Calculated properties

With DFT-HSE06, we obtain for Sb2O2Se (space group Immm) (remark: doubtful) a computed direct band gap of 0.879 eV.
With HISS, we obtain for CoPt7 (space group Fm-3m) (-1% biaxial strain in the (001) plane) (remark: doubtful) a DOS near E<sub>F</sub> (about ±0.2 eV) of 0.424 states/eV per atom, an E<sub>strained</sub> − E<sub>unstrained</sub> of 3.210 meV atom⁻¹ and an average in-plane normal stress (+ tensile, − compressive) of -3.504 GPa.
With DFT-HSE06, we obtain for KVHFBr<sub>2</sub> (space group #47) a computed VBM–CBM gap of 0.00 eV.
With vdW-DF2, we obtain for ZrSn<sub>3</sub>S<sub>7</sub>Te (space group #156) (uniaxial ε_[1-100] = +1.6%, ε<sub>⊥</sub> = 0) a DOS near E<sub>F</sub> (about ±0.4 eV) of 0.184 states/eV per atom.
Calculations on SrCaY4O8 (space group Amm2) (biaxially strained by +1.2% in the (001) plane) with DFT-PBEsol yield an E<sub>strained</sub> − E<sub>unstrained</sub> of 2.696 meV atom⁻¹ and an average in-plane normal stress (+ tensile, − compressive) of 2.696 GPa.
With DFT-r2SCAN, we obtain for Ti5MoCo4 (space group P4/mmm) (+2.25% biaxial strain in the (001) plane) a mean atomic volume of 13.9 Å^3/atom.
Calculations on PtFe4Ni3 (space group C2) (+1.5% uniaxial strain along [100]) with PET-OMat-S (machine-learned potential) yield an E<sub>strained</sub> − E<sub>unstrained</sub> of 1.771 meV atom⁻¹ and a uniaxial stress σ (positive in tension) of 3.051 GPa.
With HSE12s, we obtain for InGaSSe<sub>2</sub> (space group #156) (cell parameters taken from InSbSSe<sub>2</sub>) a computed direct band gap of 1.187 eV.
With vdW-DF-C09, we obtain for Na<sub>2</sub>SiMoN<sub>4</sub> (space group #82) ((001) plane strained biaxially by +4.5%) an electron band mass of 1.03 m0.
With SCAN+rVV10, we obtain for the lanthanum bismuth aluminum oxide La<sub>2</sub>BiAlO<sub>6</sub> (space group #87) a computed VBM–CBM gap of 2.08 eV.
With BLYP, we obtain for the lead cadmium selenide Pb<sub>3</sub>Cd<sub>2</sub>Se<sub>5</sub> (space group #166) an electron band mass of 0.18 m0.
Calculations on intermetallic Nb<sub>6</sub>MoOs (space group #47) with r2SCAN+rVV10 yield a DOS near E<sub>F</sub> (about ±0.2 eV) of 0.631 states/eV per atom.